{"formula": "monoclinic ZrO2", "sg": "P21/c", "case": "C on O's site next to C on O's site, charge -1, spin 1/2, on the O site with 4 Zr at a mean 2.21 Å and the O site with 3 Zr at a mean 2.09 Å, about C1 symmetry, nucleus: Zr with 6 O at 2.11 to 2.21 Å and 1 C at 2.41 Å, 2.95 Å from the atom with the most spin", "xc": "HSE06 hybrid DFT", "remark": "hardly checked against measurements for such a metal; this charge is never the stable one; much of the isotropic part may be the PAW potential's error; the isotropic part is numerically unsure by about 3 MHz; the orbital term is left out, and may be large; the isotropic part lacks core polarization", "⁹¹Zr hyperfine interaction tensor eigenvalue closest to zero [MHz]": -30.6, "zirconium-91 principal hyperfine coupling (intermediate in magnitude) [MHz]": -33.3, "⁹¹Zr hyperfine interaction tensor eigenvalue of greatest magnitude [MHz]": -50.8}
{"formula": "zirconium(IV) silicate (ZrSiO4)", "sg": "I41/amd", "case": "Y-on-Zr substitution (Y(Zr)), charge +1, spin 1, about C1 symmetry, nucleus: Zr with 8 O at 2.06 to 2.31 Å, 7.08 Å from the atom with the most spin", "xc": "HSE06 hybrid DFT", "remark": "the isotropic part is numerically unsure by about 3 MHz; the isotropic part lacks core polarization", "⁹¹Zr hyperfine interaction tensor eigenvalue closest to zero [MHz]": 5.53, "zirconium-91 principal hyperfine coupling (intermediate in magnitude) [MHz]": 5.74, "⁹¹Zr hyperfine interaction tensor eigenvalue of greatest magnitude [MHz]": 6.44}
{"formula": "ordered Hf0.5Zr0.5O2", "sg": "Pc", "case": "Sr–Si complex (Sr(Hf)–Si(Hf)), polar orthorhombic phase, Hf and Zr in alternate (001) planes, charge -1, spin 1/2, about C1 symmetry, nucleus: Zr with 7 O at 2.06 to 2.34 Å, 2.15 Å from the atom with the most spin", "xc": "HSE06 hybrid DFT", "remark": "this charge is never the stable one; the isotropic part is numerically unsure by about 3 MHz; the isotropic part lacks core polarization", "⁹¹Zr hyperfine interaction tensor eigenvalue closest to zero [MHz]": 2.61, "zirconium-91 principal hyperfine coupling (intermediate in magnitude) [MHz]": 3.19, "⁹¹Zr hyperfine interaction tensor eigenvalue of greatest magnitude [MHz]": -5.50}